First-principles data

Compound  System  Theory  Remark  Adsorption energy (negative if bound) [eV]
(3-aminopropyl)triethoxysilane adsorbed on α-cristobalite SiO2(101) with 4.9 single silanols per nm²  not dissociated, surface concentration 0.61E14 cm-2  rev-vdW-DF2//r²SCAN+rVV10  the same calculation in r2SCAN+rVV10 missed its lab check  -1.52